Calculated properties

Compound; Symmetry; System; Functional; Result
Ta3Nb5C4N4; Cm; -; r2SCAN meta-GGA; "a 10.01 Å; cell length b 4.423 Å; unit cell dimension c 8.894 Å"
RhIn4; P4/mmm; (001) surface, 17.9 Å film; DFT (PBEsol); calculated band gap 0.00 eV